[DFT (r2SCAN)] H interstitial near the Ge(001) interface with HfO2, 0.2 Å into the Ge from interface 1, the upper (001) face of Ge against HfO2, bonded to 1 O at charge +1, bonded to 1 O at charge -1 (remark: one site in one model; one charge is only metastable; its rebonding leaves an atom further out short of a bond; the H stays a proton, with its electrons on the stack's own atoms; the same calculation in HSE06 missed its lab check): ε(0/-1) − E_VBM, Ge = -0.98 eV
[DFT (r2SCAN)] a Ge vacancy near the interface of GeO2 on Ge(001), 0.9 Å into the Ge from interface 1, at a site bonded to 2 Ge + 2 O (remark: one site in one model; one charge is only metastable; the defect moves or rebonds away from this site; includes a wider rearrangement of the stack; the carrier is trapped on other atoms nearby; not converged with the cell's size; the same calculation in HSE06 missed its lab check): ε(0/-1) − E_VBM, Ge = 0.70 eV